DFT results

Task: estimate the r²SCAN with HSE06 band edges result for hydrogen at an interstitial site in tetragonal Cu1 Ga1 Hg2 S4 (space group I-4) (in the growth that favours it most).
Answer: E_f(q = +1, EF = E_VBM) 0.48 eV and E_f(q = 0, EF = E_VBM) 1.45 eV